PNO (Cc), +3% biaxial strain in the (001) plane; DFT-LDA; calculated band gap 4.9 eV
orthorhombic strontium silver indium germanide (SrAg2InGe) (Imm2); GGA-PBEsol; bulk modulus B_0 64 GPa